r2SCAN+rVV10 predicts that NaAl(SO4)2 (C2/m) has a volumetric mass density of 2.97 g cm⁻³, an energy relative to competing phases of -8 meV per atom and an energy of cohesion of 4.88 eV atom⁻¹. As measured, it has a density of 2.85 g/cm³ (monoclinic).